Simulation summary

[CCSD(T)//PBE0-D3(BJ)] gas-phase reaction CoF2 + H2 → CoHF + HF (remark: not checked against measurements; the saddle lies below the separated products; the program warned about an electronic state; oxidative addition wasn't searched): activation enthalpy at 298 K (one step, from separated reactants) = 94.9 kJ/mol
[DD-PBE0 on HSE06 geometries] m-zirconium dioxide, O-site S, S = 1/2 center of charge +3 and roughly C1 symmetry, on the O site coordinated by 3 Zr at 2.09 Å on average (remark: this charge is never the stable one): net spin on all the O atoms = 0.43 electrons, net spin on all the S atoms = 0.53 electrons, net spin on all the Zr atoms = 0.04 electrons
[r2SCAN ΔSCF on r2SCAN+rVV10 geometries] hydroxylated (001) surface of monoclinic HfO2 with 7.6 bridging OH groups per nm², N atom (in C11H24HfN3; bonded to 2 C and Hf; accepting an H bond from O) of reacted HfCp(NMe2)3 (turned into C11H24HfN3 (with H from the slab, on Hf and O)), surface coverage 0.95 nm⁻² (remark: its lab check passed, but had no case like this; other products may be lower): core-level N 1s binding energy (from the vacuum level of the adsorbate-free surface, calibrated to one measured line) = 403.39 eV
[PBEsol on HSE06 geometries] zinc-blende GaP [F-43m], Si on Ga's site next to interstitial H, charge +1, spin 1/2, about C3v symmetry, nucleus: Ga with 4 P at 2.34 to 2.35 Å, 2.34 Å from the atom with the most spin, mean of 3 alike (remark: this charge is never the stable one): net spin on the atom (in its Voronoi cell) = 0.006 electrons
[r2SCAN on r2SCAN+rVV10 geometries] W(110) (clean surface), C atom (bonded to 2 H and 2 C; one of 2 alike) of intact adsorbed (benzene)(1,3-cyclohexadiene)ruthenium, surface coverage 0.88 nm⁻² (remark: partly dissociated, with a bond stretched by over 18%): Bader charge of C (ground state) = 0.04 e, Bader charge of C (with the core hole, counting its charge) = -1.04 e, adsorbate's gain of Bader electrons with the core hole (which overstates the charge transfer) = 0.78, range of the initial-state C 1s shifts over the like atoms (highest less lowest) = 0.32 eV
[HISS] interstitial H near the interface of amorphous Al2O3 on ZnO(11-20), 1.8 Å into the amorphous Al2O3 from interface 1, bonded to 1 O at charge +1, bonded to 1 Al at charge -1, Fermi level at the VBM of ZnO, against H2 molecules (remark: one site in one model; not converged with the cell's size; not checked against measurements): formation energy (charge +1) = -3.70 eV
[hybrid DFT (HSE06)] Si dangling bond (backed by three O) with added H near the interface of SiO2 on Si0.75Ge0.25(001) strained to Si, a-SiO2 side of interface 2, d = 3.6 Å (remark: one site in one model; a lower structure may be missing; this method missed its lab check): passivation reaction energy (negative if exothermic) exchanging atoms with H2 molecules (Fermi level at mid-gap of Si0.75Ge0.25) = -1.97 eV
[DFT (r2SCAN)] non-crystalline In–Ga–Zn oxide with [In]:[Ga]:[Zn] = 10:1:1, hydroxyl's O at interstitial H (charge +1) (remark: such values missed their lab check; a learned potential made the glass; some sites aren't minima in HSE06; some sites include a lasting rearrangement of the glass): size of the quadrupole coupling C_Q of ¹⁷O (mean over 28 sites) = 5.48 MHz, size of the quadrupole coupling C_Q of ¹⁷O (lowest of 28 sites) = 3.38 MHz, size of the quadrupole coupling C_Q of ¹⁷O (highest of 28 sites) = 7.27 MHz, scatter (1σ) of the size of the quadrupole coupling C_Q of ¹⁷O (over 28 sites) = 1.08 MHz, size of the quadrupole coupling C_Q of ¹⁷O (mean over the 6 sites where it's bonded to 2 In) = 6.27 MHz, size of the quadrupole coupling C_Q of ¹⁷O (mean over the 7 sites where it's bonded to 2 In and 1 Zn) = 5.40 MHz
[hybrid DFT (HSE06)] V_O–N complex near the a-HfO2/a-SiO2 interface, model 2, a-HfO2 side of interface 1, d = 0.3 Å (remark: one site in one model): net spin moment (charge state +3) = 0.00 μB, length of the N atom's shortest bond, to O (charge state +3) = 1.416 Å, intrinsic atomic orbital (IAO) charge of the N atom (charge state +3) = -0.17 e
[PBEsol at r2SCAN's lattice] zinc-blende InP [F-43m], N on P's site next to S on P's site, charge +1, Cs symmetry, local vibrational mode: the highest of 3, mainly a stretch of In-N: harmonic wavenumber (64-site cell, one k-point) = 449 cm-1
[r2SCAN+rVV10] β-Si3N4(0001) surface terminated with 6.0 NH2 and 6.0 NH per nm², band of the N-H stretch of weakly hydrogen-bonded NH bonded to two Si (one mode per cell) at the reacting site after the step N-H* + Ru(EtCp)(dmpd) → N-Ru(EtCp)* + Hdmpd (dmpd = 2,4-dimethylpentadienyl), cell area 1.5 nm² (remark: such values missed their lab check in r2SCAN+rVV10; the product may have lower forms; rough for a hydrogen-bonded group): anharmonic wavenumber (Morse estimate) = 3230 cm-1
[DFT (PBEsol)] wurtzite Al0.67Sc0.33N carrying Hf on the cation sublattice at 8.33% site occupancy and C on the anion sublattice at 8.33% site occupancy, stress-free, Al28Sc16Hf4C4N44 SQS supercell, one configuration: longitudinal sound speed along c at open circuit = 7.38 km/s